DFT results

Crystal	Symmetry	Case	Method	Electron effective mass [mₑ]
CaAl2Te4	P4/nbm	-	r2SCAN+D4	0.27
InSbTe3	Pnma	sheet, 2 layers	r2SCAN+rVV10+SOC	0.31
NaAgGaAlO4	I-4	-	DFT (r2SCAN)	0.36
Ba3La4O9	R3	-	DFT (r2SCAN)	0.65